According to DFT-PBE, the (100) facet of TiGeSb in P4/nmm (thickness t = 3.7 Å) has a workfunction of 4.45 eV.
At the DFT-PBEsol level, the (11-20) surface of Pb2SSe in R-3m (6.4 Å film) shows a workfunction of 4.38 eV.
At the DFT-PBEsol level, the (100) surface of NaAs in P212121 (8.9 Å film) shows a workfunction of 3.44 eV.
According to DFT-PBE, the (110) facet of TaNiSi in F-43m (thickness t = 9.9 Å) has a workfunction of 4.72 eV.
At the WC level, the (100) facet of FeCo2Ni in I-4m2 (thickness t = 3.5 Å) shows a workfunction of 4.34 eV.
At the DFT-PBEsol level, the (0001) facet of Ag3Cd in P63/mmc (thickness t = 7.1 Å) shows a workfunction of 4.49 eV.
At the DFT-PBEsol level, the (111) facet of AuCu3-type ScIn3 in Pm-3m (thickness t = 10.3 Å) shows a workfunction of 4.15 eV.
Measurements on TaSi2 (P6222) find a work function of 4.71 eV (298 K). According to DFT-PBE, the (001) facet of TaSi2 in Fddd (thickness t = 10.8 Å) has a workfunction of 4.30 eV.
At the DFT-PBEsol level, a neutral missing zirconium atom in a sheet of ordered Hf0.5Zr0.5S1.5Te0.5 (cell size N_atoms = 36) (remark: doubtful) shows a workfunction of 5.69 eV.
As measured, CuO (tenorite, C2/c) has a work function of 5.3 eV. At the PBEsol+D3(BJ) level, the (101) facet of CuO in P42/mmc (thickness t = 7.7 Å) shows a workfunction of 5.10 eV.
At the DFT-PBE level, the (111) facet of Ir2P in Fm-3m (thickness t = 16.1 Å) shows a workfunction of 5.00 eV.
At the DFT-HSE06 level, the (0001) facet of hexagonal Na3Bi in P63/mmc (thickness t = 5.6 Å) (remark: doubtful) shows a workfunction of 3.78 eV.
At the DFT (LDA) level, the (001) facet of W2Ag in Fmmm (thickness t = 20.8 Å) shows a workfunction of 5.92 eV.
According to DFT-PBEsol, the (11-20) facet of Cd2NF in R-3m (thickness t = 6.9 Å) has a workfunction of 4.56 eV.
At the DFT-r2SCAN level, the (0001) facet of D019 YAl3 (thickness t = 4.6 Å) shows a workfunction of 3.66 eV.
According to optB88-vdW, the (100) surface of Ir2B3 in C2/m (10.5 Å film) has a workfunction of 5.30 eV.